DFT results

## Ga2AlP2As (space group P3m1), +1.2% biaxial strain in the (0001) plane
r²SCAN+D3(BJ) results
energy relative to the unstrained cell: 3.598 meV/atom
mean in-plane stress, positive in tension: 2.270 GPa

## SrO2 (space group Immm), -2% uniaxial strain along [100]
DFT (PBEsol) results
energy relative to the unstrained cell: 1.590 meV/atom
uniaxial stress, positive in tension: -1.605 GPa

## orthorhombic hafnium tin oxide HfSnO4 (space group Cmmm), under biaxial strain of +1% in the (001) plane
DFT (r2SCAN) results
energy relative to the unstrained cell: 2.557 meV/atom
mean in-plane stress, positive in tension: 3.606 GPa

## hexagonal zinc selenide, +5.4% [11-20]/[1-100] shear strain
DFT (r2SCAN) results
energy relative to the unstrained cell: 6.113 meV/atom
shear stress: 1.534 GPa

## orthorhombic KAlSeTe (space group I212121), uniaxial strain ε = +3.6% along [010]
DFT (LDA) results
energy relative to the unstrained cell: 5.133 meV/atom
uniaxial stress, positive in tension: 1.502 GPa

## trigonal magnesium cadmium oxide Mg2CdO3 (space group P-3m1), under biaxial strain of -1.6% in the (10-10) plane
PET-MAD-S 1.6 (machine-learned potential) results
energy relative to the unstrained cell: 5.559 meV/atom
mean in-plane stress, positive in tension: -5.382 GPa

## alpha-rhombohedral boron, under biaxial strain of -2.4% in the (0001) plane
DFT (PBEsol) results
energy relative to the unstrained cell: 15.83 meV/atom
mean in-plane stress, positive in tension: -15.56 GPa

## cinnabar-type mercury selenide (space group P3221), under biaxial strain of -1.5% in the (11-20) plane
rVV10 results
energy relative to the unstrained cell: 2.137 meV/atom
mean in-plane stress, positive in tension: -0.846 GPa

## orthorhombic Al3NPAs (space group Imm2), uniaxial ε_[010] = +1%, ε⊥ = 0
DFT (r2SCAN) results
energy relative to the unstrained cell: 1.049 meV/atom
uniaxial stress, positive in tension: 2.004 GPa

## AgBiF4 (space group I41/amd), +2.4% biaxial strain in the (001) plane, other dimensions held
DFT (PBEsol) results
energy relative to the unstrained cell: 8.677 meV/atom
mean in-plane stress, positive in tension: 3.640 GPa

## cubic perovskite potassium zinc fluoride, (001) biaxial strain, ε∥ = +3%, ε⊥ = 0
DFT (r2SCAN) results
energy relative to the unstrained cell: 12.27 meV/atom
mean in-plane stress, positive in tension: 5.009 GPa

## ZrSn2S3Se3 (space group P3m1), +0.75% uniaxial strain along [11-20]
DFT (LDA) results
energy relative to the unstrained cell: 0.423 meV/atom
uniaxial stress, positive in tension: 0.823 GPa

## orthorhombic AlBN2 (space group Pmc21), under biaxial strain of +0.5% in the (001) plane
CHGNet 0.3.0 (machine-learned potential) results
energy relative to the unstrained cell: 0.575 meV/atom
mean in-plane stress, positive in tension: 2.016 GPa

## tetragonal intermetallic Ta3In (space group P4/mmm), under biaxial strain of +2.4% in the (100) plane
PET-MAD-S 1.6 (machine-learned potential) results
energy relative to the unstrained cell: 11.37 meV/atom
mean in-plane stress, positive in tension: 3.853 GPa

## ZrSn2Se4Te2 (space group P3m1), +1.5% biaxial strain in the (0001) plane
HSE06+D3(BJ) results
energy relative to the unstrained cell: 3.596 meV/atom
mean in-plane stress, positive in tension: 1.563 GPa

## Sc2Se2Te (space group Immm), +1.5% biaxial strain in the (100) plane
DFT (PBEsol) results
energy relative to the unstrained cell: 3.471 meV/atom
mean in-plane stress, positive in tension: 1.558 GPa